First-principles data

Si0.5Ge0.5(100)-(2×1):H, one H per dimer atom, with an Cl areal density of 4.9 nm⁻² replacing H, recoil ejection of GeCl from the surface, kick along the outward normal to the group GeCl as a whole, which has 2 Ge-Si and 1 Ge-Ge bonds to the surface and whose Ge lies 2.10 Å below the highest atom, 1.22 nm² cell at 0 K, one trajectory after a recoil of 7.221 eV by r²SCAN molecular dynamics -> greatest force pulling the GeCl back 4.02 eV/Å, rise of the GeCl at the greatest force 1.11 Å, angle of its flight from the normal (as the GeCl comes clear) 38 degrees, kinetic energy of its lateral motion (as the GeCl comes clear) 0.17 eV, kinetic energy of its rotation and vibration (as the GeCl comes clear) 0.12 eV, kinetic energy of the slab (as the GeCl comes clear) 1.02 eV